{"formula": "SnSiGe2(110) surface", "sg": "Imm2", "case": "11.8 Å slab, dangling bonds saturated with H", "xc": "HSEsol", "electron affinity χ [eV]": 3.33}
{"formula": "CoNi3Ge2Si2", "sg": "Amm2", "case": "iridium substitutional on cobalt, on 1 of 4 sublattice sites", "xc": "r²SCAN", "unit-cell edge length a [angstrom]": 3.275, "cell parameter along the b axis [angstrom]": 6.278, "unit-cell parameter c [angstrom]": 9.501, "mean dopant-site bond length (CN = 6) [angstrom]": 2.469, "ΔV/V (per-atom volumes) [%]": 1.556}
{"formula": "Cu2HgGeS2Se2", "sg": "Fmm2", "case": "indium substitutional on mercury, on 1 of 4 sublattice sites", "xc": "r²SCAN+rVV10", "substitution energy [eV]": -0.20}
{"formula": "ZrSeTe", "sg": "Cm", "case": "freestanding sheet, 2L", "xc": "SG4", "WF [eV]": 4.90}
{"formula": "CdHg2STe2", "sg": "Imm2", "xc": "HISS+SOC", "calculated minimum direct band gap [eV]": 0.374}
{"formula": "MgIrO4", "sg": "P21/c", "case": "neutral magnesium on the iridium site, calculated in a cell of 24 atoms", "xc": "LDA", "near-Fermi-level density of states (DOS, window half-width ≈ 0.4 eV) [states/eV per atom]": 0.642}
{"formula": "wurtzite GaN", "sg": "P63mc", "case": "Au substituting for Ga, 12.5% Au", "xc": "r²SCAN", "unit-cell edge length a [angstrom]": 3.209, "unit-cell parameter c [angstrom]": 5.309, "mean dopant-site bond length (CN = 4) [angstrom]": 2.159, "ΔV/V (per-atom volumes) [%]": 3.755}
{"formula": "Hg2ZnS3", "sg": "Cmc21", "case": "(100) surface, 12.1 Å film", "xc": "GGA-PBEsol", "E_surf [J m⁻²]": 0.25}
{"formula": "Ga4NP3(11-20) surface", "sg": "P3m1", "case": "9.2-Å-thick slab", "xc": "GGA-PBEsol", "E_surf [J m⁻²]": 0.47}
{"formula": "Al5P2AsSb2", "sg": "Imm2", "case": "(100) surface, 6.1 Å film", "xc": "PBEsol+D3", "remark": "doubtful: it includes the strain energy of another functional's geometry", "E_surf [J m⁻²]": 0.98}
{"formula": "Ti5Co6Zn", "sg": "Immm", "xc": "GGA-PBEsol", "magnetic moment [μB/atom]": 0.27}
{"formula": "CdHgZn3Se5(100) surface", "sg": "Imm2", "case": "8.2-Å-thick slab", "xc": "r²SCAN", "electron affinity χ [eV]": 4.09}